Computed values

According to vdW-DF2, K4InBr4Cl (I4/m, no. 87) has a CBM effective mass of 0.74 m0.
At the GAM level, Na2Tl3Br5 (C2/m, no. 12) (remark: doubtful) shows a CBM effective mass of 0.48 m0.
At the r2SCAN+rVV10 level, yttrium tantalate (YTaO4) (I4_1/amd, no. 141) shows a CBM effective mass of 0.61 m0.
At the SCAN+rVV10 level, LiAl4InS4Se4 (P-42m, no. 111) shows a CBM effective mass of 0.32 m0.
At the HISS level, a sheet of CuSO4 (P21/m) (1 layer) (remark: not the ground state; doubtful) shows a CBM effective mass of 3.55 m0.
At the HISS level, ordered In0.4Al0.6Sb (I-4m2, no. 119) (remark: doubtful) shows a CBM effective mass of 0.09 m0.
According to PBEsol, Ta2RuNiSn2 (I-42d, no. 122) has a CBM effective mass of 0.65 m0.
According to OFR2, K2Cd2STe2 (C2/m, no. 12) has a CBM effective mass of 0.21 m0.